Simulation summary

AlVO4 [I-4]; DFT (r2SCAN); crystallographic density Dx: 1.93 g/cc